Computed values

formula  space group  system  method  remark  result  expt.
double perovskite strontium magnesium tungstate  I4/m  -  GLLB-SC  doubtful  directional harmonic mean hole mass ⟨1/m_h*⟩⁻¹ 2.198 m_e  -
Mn2BeS2Se  P3m1  -  MACE-MPA-0 (machine-learned potential)  not the ground state  lowest zone-center optical phonon frequency (negative if imaginary) 35.34 cm^-1  -
oxyvanite (trivanadium pentoxide)  -  -1% biaxial strain in the (001) plane  PBEsol  -  lattice parameter along the a axis 9.875 angstrom; lattice parameter b 4.867 angstrom; unit-cell parameter c 7.069 angstrom; mass density 4.904 g/cc; average nearest-neighbor distance ⟨d_NN⟩ 1.900 angstrom; distance from oxygen to the closest atom in its first coordination shell 1.833 angstrom  unstrained V3O5 (low-temperature phase, P2/c): density = 4.72 g/cm³ (298 K, calculated from X-ray cell)
Al8BC5  R-3m  -  PBE  doubtful  DOS near E_F (about ±0.4 eV) 0.167 states/eV per atom  -
Co3Ru3Nb2  P-4m2  +0.5% uniaxial strain along [100]  RPBE  -  DOS near E_F (about ±0.2 eV) 1.080 states/eV per atom  -
Ta2NbN3  P-6  -  LDA  doubtful  DOS near E_F (about ±0.2 eV) 0.108 states/eV per atom  -
CuAu-I AlGaAs2  -  -  LDA  -  enthalpy of formation -0.39 eV per atom  -
ZnMgTe2  P4/mmm  -  optB88-vdW  -  DOS near E_F (about ±0.2 eV) 0.372 states/eV per atom; mean carrier speed at the Fermi energy 3.850 10⁵ m/s  -